Simulation summary

Calculations on Ba in a 6 nm thick Ga24In12N36 layer with HSE06 multiphonon and radiative capture coefficients in Shockley-Read-Hall statistics yield a decimal logarithm of the non-radiative Shockley–Read–Hall lifetime of -8.38 s.